IrTiV2(110) slab (#216), 4.3 Å slab by r2SCAN => mean distance to the nearest neighbour 2.461 Å, distance between the film's outermost nuclei 2.411 Å, shortest distance between two atoms 2.409 Å
Mn5Co (Cmmm), (100) surface, 7.0 Å film by PBEsol (remark: doubtful) => mean distance to the nearest neighbour 2.356 Å, distance between the film's outermost nuclei 5.533 Å, shortest distance between two atoms 2.286 Å
V6Au (R-3), (10-10) surface, 16.1 Å film by r2SCAN => mean distance to the nearest neighbour 2.468 Å, distance between the film's outermost nuclei 15.19 Å, shortest distance between two atoms 2.367 Å
MgYAu2 (P4/mmm), (110) surface, 4.8 Å film by r2SCAN => mean distance to the nearest neighbour 2.836 Å, distance between the film's outermost nuclei 2.593 Å, shortest distance between two atoms 2.793 Å
N4NbTa2V(11-20) slab (#187), 7.2 Å slab by r2SCAN (remark: doubtful) => mean distance to the nearest neighbour 2.089 Å, distance between the film's outermost nuclei 5.771 Å, shortest distance between two atoms 1.954 Å
HfSe6TaZr (#146), free-standing 2D crystal, layer number N = 1 by r²SCAN+D3(BJ) => mean distance to the nearest neighbour 2.623 Å, height between the outermost atoms 3.188 Å, lattice constant a 6.355 Å
S3Sr4(10-11) slab (#166), 7.3 Å slab by r2SCAN => mean distance to the nearest neighbour 2.806 Å, distance between the film's outermost nuclei 6.568 Å, shortest distance between two atoms 2.709 Å
C3PZr4(11-20) slab (#166), 5.1 Å slab by r2SCAN => mean distance to the nearest neighbour 2.312 Å, distance between the film's outermost nuclei 4.223 Å, shortest distance between two atoms 2.206 Å
BeZn4S5 (I-4m2), (100) surface, 5.6 Å film by PBEsol => mean distance to the nearest neighbour 2.210 Å, distance between the film's outermost nuclei 4.026 Å, shortest distance between two atoms 2.052 Å
Br4I2K2Te(001) slab (#12), 12.9 Å slab by HSE06 => mean distance to the nearest neighbour 2.912 Å, distance between the film's outermost nuclei 11.14 Å, shortest distance between two atoms 2.709 Å
C2NTaZr2(11-20) slab (#156), 4.8 Å slab by r2SCAN => mean distance to the nearest neighbour 2.170 Å, distance between the film's outermost nuclei 3.290 Å, shortest distance between two atoms 2.070 Å
AgInLaSr(110) slab (#216), 5.5 Å slab by r2SCAN => mean distance to the nearest neighbour 3.120 Å, distance between the film's outermost nuclei 3.820 Å, shortest distance between two atoms 3.047 Å
CoGe2La(001) slab (#63), 8.4 Å slab by r2SCAN => mean distance to the nearest neighbour 2.549 Å, distance between the film's outermost nuclei 6.478 Å, shortest distance between two atoms 2.325 Å
CuFePt(110) slab (#44), 8.6 Å slab by r2SCAN => mean distance to the nearest neighbour 2.589 Å, distance between the film's outermost nuclei 6.556 Å, shortest distance between two atoms 2.579 Å
YRh2B2C (I4/mmm), (100) surface, 3.7 Å film by r2SCAN => mean distance to the nearest neighbour 1.832 Å, distance between the film's outermost nuclei 1.923 Å, shortest distance between two atoms 1.478 Å
Al3CuY2(10-10) slab (#194), 9.5 Å slab by r2SCAN => mean distance to the nearest neighbour 2.831 Å, distance between the film's outermost nuclei 8.120 Å, shortest distance between two atoms 2.649 Å
Ag3InGa3 (P63/mmc), (0001) surface, 11.9 Å film by r2SCAN => mean distance to the nearest neighbour 2.722 Å, distance between the film's outermost nuclei 9.945 Å, shortest distance between two atoms 2.658 Å
InLa3Ru, (10-10)-oriented slab, about 13 Å thick, orientation given in the ordered crystal's axes, with lutetium in place of the outermost lanthanum by PBEsol => mean distance to the nearest neighbour 2.868 Å, height between the outermost atoms 10.84 Å, distance from a replaced site to the nearest atom of the rest of the film 2.587 Å
Nb2Si10TaW2(001) slab (#69), 11.4 Å slab by r2SCAN => mean distance to the nearest neighbour 2.579 Å, distance between the film's outermost nuclei 9.293 Å, shortest distance between two atoms 2.516 Å
GaAlBi2 (I-42d), (110) surface, 9.0 Å film by r2SCAN => mean distance to the nearest neighbour 2.742 Å, distance between the film's outermost nuclei 7.397 Å, shortest distance between two atoms 2.728 Å
InNp2Rh2(100) slab (#127), 7.5 Å slab by PBEsol => mean distance to the nearest neighbour 2.713 Å, distance between the film's outermost nuclei 5.931 Å, shortest distance between two atoms 2.674 Å
TiTaSb (I4/mmm), (100) surface, 4.0 Å film by r2SCAN => mean distance to the nearest neighbour 2.769 Å, distance between the film's outermost nuclei 2.901 Å, shortest distance between two atoms 2.738 Å
Fe6Co (R-3), (11-20) surface, 10.5 Å film by PBEsol => mean distance to the nearest neighbour 2.380 Å, distance between the film's outermost nuclei 9.530 Å, shortest distance between two atoms 2.309 Å
Ca8Mg2Rh, (001)-oriented slab, about 13 Å thick, orientation given in the ordered crystal's axes, with barium in place of the outermost calcium by PBEsol => mean distance to the nearest neighbour 3.091 Å
PtY5Zn4(110) slab (#123), 10.0 Å slab by r2SCAN => mean distance to the nearest neighbour 2.958 Å, distance between the film's outermost nuclei 7.562 Å, shortest distance between two atoms 2.836 Å
MoMnFeAl (F-43m), (110) surface, 4.1 Å film by PBEsol => mean distance to the nearest neighbour 2.430 Å, distance between the film's outermost nuclei 2.601 Å, shortest distance between two atoms 2.385 Å
O8SeTe3 (#5) by PBEsol (remark: doubtful) => mean distance to the nearest neighbour 1.853 Å
AlAu2(110) slab (#225), 4.2 Å slab by r2SCAN => mean distance to the nearest neighbour 2.556 Å, distance between the film's outermost nuclei 2.394 Å, shortest distance between two atoms 2.556 Å
AlTi5Zn4(110) slab (#123), 7.9 Å slab by r2SCAN => mean distance to the nearest neighbour 2.726 Å, distance between the film's outermost nuclei 6.006 Å, shortest distance between two atoms 2.686 Å
Fe4PdPt4 (I4/mmm) by r2SCAN (remark: doubtful: the cell's symmetry or starting geometry may have kept it from a lower structure) => mean distance to the nearest neighbour 2.645 Å, lattice constant a 8.008 Å, lattice constant c 3.975 Å
CdHg2SeTe2 (Imm2), (100) surface, 11.3 Å film by r2SCAN => mean distance to the nearest neighbour 2.722 Å, distance between the film's outermost nuclei 9.730 Å, shortest distance between two atoms 2.593 Å
CdMgTe2(11-20) slab (#160), 11.4 Å slab by HSE06 => mean distance to the nearest neighbour 2.772 Å, distance between the film's outermost nuclei 9.689 Å, shortest distance between two atoms 2.721 Å